Simulation summary

At the TM level, PtRhSi [F-43m] shows a V/N of 14.7 Å^3/atom.
At the DFT-r2SCAN level, monoclinic CsRbP₂F₈ [C2] (using the CsRbAs₂F₈ cell parameters) shows a lowest optical phonon frequency at Γ (imaginary shown as negative) of 34.79 cm-1, an average ε∞ of 2.023 and a direction-averaged n(0) of 1.422.
At the DFT-r2SCAN level, rhombohedral BaCaBiBr [R-3m] shows an electron band mass of 0.67 m₀.
At the DFT-PBEsol level, Zr3GeO8 [P-43m] shows an incompressibility of 233 GPa.
According to DD-r²SCANH, InAl3Se4 [P63mc] (at 4.5 GPa) has a theoretical band gap of 1.69 eV.
According to PET-OMat-S+D3(BJ) (machine-learned potential), MgCd2Hg2Te5 [R3m] has a V/N of 34.5 Å^3/atom.
According to HISS, orthorhombic Ca₂Ga₃ [Immm] (using the Ca₂Al₃ cell parameters) has a theoretical band gap of 0.00 eV.
At the DFT-PBEsol level, tetragonal Rh₂CuAl [P4mm] shows a theoretical band gap of 0.00 eV.
According to r²SCAN+D3(BJ)-ATM, Zn2InAl3O8 [R-3m] (remark: doubtful: it includes the strain energy of another functional's geometry) has a ΔEf of -2.59 eV per atom.
According to PET-MAD-S 1.6 (machine-learned potential), hexagonal Ti₃Hf [P6₃/mmc] has a maximum zone-centre vibrational frequency of the computational cell of 227.7 cm-1.
At the DFT (LDA) level, cubic RhAsSe [P2₁3] shows a static εr of 25.9.
According to PET-MAD-S 1.6 (machine-learned potential), LaTeF [R-3m] has a ΔEf of -2.98 eV per atom.
According to DFT-r2SCAN, orthorhombic Cr₂InB₂ [Cmmm] has a V/N of 10.7 Å^3/atom.
According to SevenNet-0 (machine-learned potential), AgPbCl3 [Pm] has a lowest optical phonon frequency at Γ (imaginary shown as negative) of 18.88 cm-1.
At the DFT-HSE06 level, hexagonal ScInS₂ [P6₃/mmc] ((0001) in-plane biaxial strain of -3%) shows an a-axis length of 3.626 Å, a lattice parameter c of 15.15 Å, a calculated density of 4.311 g/cm3, a mean NN distance of 2.700 Å, a minimum distance from S to its nearest neighbors of 2.560 Å and a maximum distance from S to its first-shell neighbors of 2.560 Å.
According to DFT-r2SCAN, Hf2MoIn [Cmmm] has a V/N of 20.0 Å^3/atom.